[LDA] (100)-oriented Pb1 Se1 Sn1 Te1 surface in P4/nmm, 6.6 Å slab: surface energy γ = 0.58 J/m2
[PBEsol] AuCuSn2 in P-3m1, (10-10) surface, 3.7 Å film: surface energy γ = 0.71 J/m2
[PET-OMat-S (machine-learned potential)] (010)-oriented Ni1 Te4 V1 surface in P2_1/m, 5.4 Å slab: surface energy γ = 0.37 J/m2
[optB88-vdW] (010)-oriented tantalum pentoxide surface in Cmmm, 13.1 Å slab (remark: doubtful: it includes the strain energy of another functional's geometry): surface energy γ = 0.90 J/m2